DFT results

Within r²SCAN, As2 Ni2 Sr1 Y1 in P-3m1, trigonal is found to have a main component Vzz of the EFG tensor at Sr of -3.56 ×10²¹ V/m², a quadrupole asymmetry parameter for strontium of 0.00, an absolute value of the nuclear quadrupole coupling constant of strontium of 26.3 MHz, a max. NQR freq. (Sr) of 4.38 MHz, a main component Vzz of the EFG tensor at Y of -1.29 ×10²¹ V/m² and a quadrupole asymmetry parameter for yttrium of 0.00. C12H16N6O10 in P-1, triclinic was studied in r2SCAN+rVV10, where its energy separation between the two highest valence bands equals 0.03 eV. Al1 Fe8 Nb1 Ta2 in P3m1, trigonal was studied in r²SCAN, where its Ta 5d partial density of states at the Fermi level per eV per Ta atom equals 0.78, its Nb 4d partial density of states at the Fermi level per eV per Nb atom equals 1.41, its Fe 3d partial density of states at the Fermi level per eV per Fe atom equals 0.52 and its Al 3p partial density of states at the Fermi level per eV per Al atom equals 0.22. Within r²SCAN, Ca5 La1 Zn6 in Cmmm, orthorhombic is found to have a width of the hyperbolic frequency range of 0.00 eV and an interband ε2 averaged over 800–2500 nm of 30.